1. HfTi<sub>2</sub>MnCo<sub>8</sub> (R3m): r2SCAN states at the Fermi level 0.79 per eV per atom
2. Cs<sub>2</sub>CdU<sub>3</sub>S<sub>8</sub> (R3m): HSE06 computed band gap 2.16 eV
3. BaMg<sub>2</sub>Ag<sub>2</sub>Sn<sub>2</sub> (R-3m): r2SCAN permittivity at 633 nm (ε1) 9.3, permittivity at 633 nm (ε2) 16
4. SrGdCuSe3 (Pnma): r²SCAN+rVV10 shifted to the HSE06 gap refractive index at 589 nm (along a) 2.85, refractive index at 589 nm (along b) 2.89, refractive index at 589 nm (along c) 2.77
5. B11 TiAu (P4/nmm): r2SCAN bulk modulus 156 GPa
6. Fe<sub>2</sub>Ni<sub>9</sub>Ir (P4/mmm): r2SCAN sizes of spin moments (with spin-orbit coupling, Fe) 3.18 μB, sizes of spin moments (with spin-orbit coupling, Ni) 0.82 μB, sizes of spin moments (with spin-orbit coupling, Ir) 0.75 μB, net spin moment (with spin-orbit coupling) 13.73 μB per formula unit
7. BaMg<sub>2</sub>Zn<sub>2</sub> (I4/mmm): r2SCAN bulk modulus 35 GPa
8. BaScPd<sub>2</sub> (P4/mmm): r2SCAN field gradient Vzz (Ba) -17.6 ×10²¹ V/m², field gradient's asymmetry (Ba) 0.00, quadrupole coupling size (Ba) 101 MHz, highest NQR line (Ba) 50.3 MHz, field gradient Vzz (Sc) 2.58 ×10²¹ V/m², field gradient's asymmetry (Sc) 0.00